{"formula": "orthorhombic Dy2ScNbO7", "sg": "Imma", "xc": "DFT-HSE06", "remark": "4f levels left out", "computed least direct gap [eV]": 3.98}
{"formula": "HfGaGe", "sg": "Cmcm", "case": "(010) surface", "xc": "RPBE", "adsorption energy of H by RPBE [eV]": 0.37}
{"formula": "Li4Ti11O24", "sg": "P1", "xc": "DFT-r2SCAN", "shear modulus [GPa]": 66, "Young's modulus [GPa]": 171}
{"formula": "CdZnSi2As4", "sg": "I-4", "case": "(103) surface", "xc": "r2SCAN+rVV10", "remark": "may be polar", "surface energy [J/m2]": 0.93}
{"formula": "Sr2CoTeO6", "sg": "P21/c", "xc": "r2SCAN+U", "density [g/cm³]": 6.02, "energy above competing phases [meV/atom]": -42}
{"formula": "tetragonal Cu2Ag", "sg": "I4/mmm", "xc": "DFT-r2SCAN", "density [g/cm³]": 9.70, "energy above competing phases [meV/atom]": 52, "cohesive energy [eV/atom]": 3.50, "states at Fermi level [per eV per atom]": 0.30}
{"formula": "hexagonal KHg(NO3)Cl2", "sg": "P63/mmc", "xc": "r2SCAN+rVV10", "electrons' distance to the next band at their edge [eV]": 0.00, "holes' least distance to the next band, among the states near their edge [eV]": 0.00, "hole mass in the lightest direction [mₑ]": 26.85, "distance from the holes' edge to the other spin's [eV]": 0.00, "holes' distance to the next band at their edge [eV]": 0.04}
{"formula": "cubic Ni2FeO4", "sg": "Fd-3m", "xc": "r2SCAN+U", "energy of formation [eV/atom]": -1.32}
{"formula": "orthorhombic Sr3Ga2Si2", "sg": "Immm", "xc": "DFT-r2SCAN", "computed band gap [eV]": 0.00}
{"formula": "tetragonal Mg8Hg16Cd7GeS32", "sg": "I-42m", "xc": "HSEsol", "energy of formation [eV/atom]": -0.68}
{"formula": "triclinic Be8Sn7SiAs12P4", "sg": "P1", "xc": "r2SCANh", "volume [Å³/atom]": 21.1}
{"formula": "tetragonal ordered Mg0.5Cd0.5Te", "sg": "P-4m2", "xc": "DD-r2SCANH with spin-orbit coupling", "computed band gap [eV]": 2.60}
{"formula": "cubic ordered Hg0.75Zn0.25S", "sg": "P-43m", "case": "interstitial H atom (H(i))", "xc": "the study of a defect (r2SCAN+rVV10, against HSE06's band edges)", "defect's formation energy in mid-gap, under the growth that favours it [eV]": 0.64}
{"formula": "Sc6Pt5Ga", "sg": "Cmmm", "xc": "DFT-r2SCAN", "density [g/cm³]": 10.15, "energy above competing phases [meV/atom]": 24, "cohesive energy [eV/atom]": 5.82, "states at Fermi level [per eV per atom]": 0.55}
{"formula": "Cu8Mg16In7WSe32", "sg": "P1", "xc": "r2SCAN+rVV10", "energy of formation [eV/atom]": -0.90}
{"formula": "orthorhombic Rb2ZrO(P2O7)", "sg": "Pnma", "case": "(100) surface plane", "xc": "DFT-r2SCAN", "adsorption energy of H by the try's functional [eV]": 2.53}